DFT results

## GaVO3 (space group #12)
r2SCAN+U results
remark: the magnetic order is undecided
maximum local magnetic moment: 1.49 μ_B
magnetization: 0.00 T
ferromagnetic stabilization energy relative to the lowest competing magnetic order: -67.6 meV per magnetic atom

## Bi4Se5 (space group #164)
r2SCAN+rVV10 results
mass density: 7.69 g/cm^3
energy above the convex hull of competing phases: 4 meV/atom
cohesive energy (E_coh): 3.04 eV/atom
total DOS at the Fermi energy: 0.03 per eV per atom

## BaZrSeS2 (space group #62)
r2SCAN+rVV10 results
computed minimum direct energy gap: 1.09 eV

## CuTiTaO5 (space group #12)
r2SCAN results
E_form: -2.7 eV/atom